Calculated properties

crystal; space group; system; method; remark; mean Fermi velocity v_F [×10⁵ m/s]
Lu3BC3; Cmcm; r2SCAN structure, axes a < b < c; r²SCAN + SOC; -; 4.72
CaAu; Cmcm, No. 63; r2SCAN cell and atomic positions, with b > c > a; r²SCAN + SOC; -; 6.30
Pt2CdZn; P4/mmm; r2SCAN structure; r²SCAN + SOC; -; 11.5
Li₈Pb₃; R3̄m, No. 166; crystal structure from r2SCAN; r²SCAN + SOC; -; 7.25
SrCu; P63/mmc; r2SCAN structure; PBEsol; without dispersion, so weakly bound layers or chains may lie too far apart; 5.92
ScCu₂Si₂; I4/mmm, No. 139; crystal structure from r2SCAN; r2SCAN; -; 7.73
La3Ga; Pm-3m; r2SCAN structure; LAK; the lattice has imaginary phonons at 295 K in one or more functionals; 4.09
YAlSi; Cmcm, No. 63; r2SCAN cell and atomic positions, with b > c > a; PBEsol; -; 6.81
ReGa₃; P4₂/mnm, No. 136; crystal structure from r2SCAN; HSE06; -; 2.72
InBi (indium bismuthide); P4/nmm, No. 129; crystal structure from r2SCAN; LAK; without dispersion, so weakly bound layers or chains may lie too far apart; 7.61
Pt₅CdAs; P4/mmm, No. 123; crystal structure from r2SCAN; r2SCAN; -; 6.24
Ba₂PdP₃; P2₁/c, No. 14; relaxed using the r2SCAN functional, a the shortest axis and c the longest; r2SCAN; without dispersion, so weakly bound layers or chains may lie too far apart; 3.19
LaPd₂Si₂; I4/mmm, No. 139; crystal structure from r2SCAN; r²SCAN + SOC; -; 6.70
CaIr₂Ge₂; I4/mmm, No. 139; crystal structure from r2SCAN; r²SCAN + SOC; -; 7.04
CaAuGa; Pnma, No. 62; r2SCAN-relaxed structure, b < a < c; LAK; -; 6.57
BaNb₇O₉; P4/mmm, No. 123; crystal structure from r2SCAN; r2SCAN; -; 4.80
CsRh2As2; I4/mmm; r2SCAN structure; r²SCAN + SOC; -; 5.93
LaOs₄B₄; P4₂/n, No. 86; crystal structure from r2SCAN; PBEsol; -; 1.83
LaAl₄; I4/mmm, No. 139; crystal structure from r2SCAN; r2SCAN; -; 6.92
beta-nickel hydride; -; crystal structure from r2SCAN; HSE06; -; 7.11
D023 zirconium trialuminide; I4/mmm, No. 139; crystal structure from r2SCAN; LAK; -; 7.99
YMgAl; P6̄2m, No. 189; crystal structure from r2SCAN; LAK; -; 4.77
SrNi₂As₂; I4/mmm, No. 139; crystal structure from r2SCAN; HSE06; -; 6.34
C15 CaPt₂; -; crystal structure from r2SCAN; HSE06; -; 6.40